Calculated properties

Within GW (G0W0 from PBE), MgCd2Zn3S6 (P3m1) (+1% biaxial strain in the (11-20) plane) is found to have a calculated electronic band gap of 2.39 eV.
Within DFT (PBEsol), CsCdIrCl6 (P312) is found to have a calculated electronic band gap of 2.23 eV.